HfLa$_2$CaAs$_4$ [P2/m, No. 10] / r²SCAN+rVV10 / ε$_2$^inter(0.5 eV) 4.6 / ε$_2$^inter(0.75 eV) 9.1 / ε$_2$^inter(1 eV) 12 / ε$_2$^inter(1.25 eV) 12 / ε$_2$^inter(1.5 eV) 11 / ε$_2$^inter(2 eV) 11
GaZn$_8$Cu$_6$ [R$\bar{3}$, No. 148] / r²SCAN / atomic volume 14.2 Å³/atom
MnMgRbCl$_6$ [C2, No. 5] / r²SCAN+U+rVV10 / V$_{zz}$(Rb) -3.54 ×10²¹ V/m² / asymmetry parameter of the electric field gradient at Rb 0.25 / absolute value of eQV_zz/h at the rubidium nucleus 11.4 MHz / maximum rubidium nuclear quadrupole resonance (NQR) frequency 5.77 MHz / V$_{zz}$(Mg) 0.73 ×10²¹ V/m² / asymmetry parameter of the electric field gradient at Mg 0.88
BaN$_2$H$_4$ [I4$_1$/amd, No. 141] / r²SCAN / density-of-states mass of conduction electrons 0.49 m_0 / effective density of states for electrons at T = 300 K 8.7e+18 cm⁻³ / ΔE to next CB 1.76 eV / hole mass 1.2 m_0 / valence band DOS mass 8.0 m_0 / hole effective density of states (Nv) at 300 K 5.7e+20 cm⁻³
LiRbSbCl$_6$ [P312, No. 149] / r²SCAN+rVV10 / maximum chlorine nuclear quadrupole resonance (NQR) frequency 17.0 MHz
C$_{22}$H$_4$F$_{10}$N$_4$O$_2$ [P$\bar{1}$, No. 2] / r²SCAN+rVV10 / m$_e$* 1.60 m_0
AlZr$_5$ [Cmmm, No. 65] / r²SCAN / CIE L* 81 / a* 2 / CIELAB yellow-blue coordinate b* 2 / chroma (C*$_{ab}$) 3
Ba2TbSbO6 [Fm-3m] / r²SCAN / 5p orbital population per Ba atom (occupied states) 5.9 / mean energy of the filled barium 5p states measured from the valence band edge -10.70 eV / 5d orbital population per Tb atom (occupied states) 1.4 / mean energy of the filled terbium 5d states measured from the valence band edge -2.46 eV / 5s orbital population per Sb atom (occupied states) 0.7 / mean energy of the filled antimony 5s states measured from the valence band edge -7.19 eV